Simulation summary

* silicon-rich hydrogenated amorphous silicon nitride (SiN:H) with 13% H (modelled as Si52N56H16), one NH3 molecule, at one cell's bottleneck, centred 1.57 Å from the nearest atom of the undisturbed glass, closest contact H to H 1.31 Å: r²SCAN+rVV10 (remark: the glass is a bond-switching model; bonds of the glass change; for the intact gas, which may also react with the glass; the gas only turns or shifts at the saddle; a lower path may be missing) length of the hop over the barrier 0.0 Å, largest net move of an atom of the glass in the hop over the barrier 0.0 Å, barrier of that single hop from its shallower side (at coarser settings) 0.33 eV, barrier of that single hop from its deeper side (at coarser settings) 0.33 eV
* amorphous MgAl2O4, one Kr atom, at one cell's bottleneck, in a ring of 5 Al, 1 Mg and 6 O atoms, centred 1.3 Å from the nearest atom of the undisturbed glass, closest contact Kr to O 2.50 Å: r²SCAN+rVV10 (remark: a learned potential made the glass; bonds of the glass change; a lower path may be missing) length of the hop over the barrier 3.1 Å, largest net move of an atom of the glass in the hop over the barrier 1.3 Å, barrier of that single hop from its shallower side (at coarser settings) 0.19 eV, barrier of that single hop from its deeper side (at coarser settings) 1.92 eV